Computed values

PBEsol gives Ag3SnP7 (space group P21/m) (+3% biaxial strain in the (001) plane, other dimensions held) an electron effective mass m* of 0.37 m_e.